Calculated properties

When NbLiN₂ (Pnma) is calculated with the RPA on the volume (on PBEsol's orbitals), the volume in the random-phase approximation is 11.77 Å³ per atom.